First-principles data

formula & space group & case & method & ionisation energy [eV] \\
\hline
ZnAlAsS & R3m & (11-20) surface & DFT-r2SCAN & 5.74 \\